Calculated properties

| Compound | Symmetry | Theory | Remark | Electron effective mass [m_0] |
|---|---|---|---|---|
| cesium rubidium chloride Cs3RbCl4 | Cmmm | DFT-r2SCAN | - | 0.43 |
| scandium sesquiselenide | C2/m | r2SCAN+D3(BJ) | doubtful | 0.67 |
| yttrium indium gallium nitride YInGa2N4 | P3m1 | DFT-HSE06 | - | 0.17 |
| Ca2Na2PAs | P4mm | vdW-DF3-opt1 | - | 0.23 |
| K3Rb3TeS2Se3 | R3 | DFT-r2SCAN | - | 0.40 |
| magnesium cadmium zinc sulfide MgCd2Zn3S6 | P3m1 | PBEsol+D3(BJ) | - | 0.16 |
| GaAl6P4As3 | R3m | rev-vdW-DF2 | - | 0.34 |
| GaAlIn2Ba4O10 | Imm2 | DFT-PBEsol | - | 0.28 |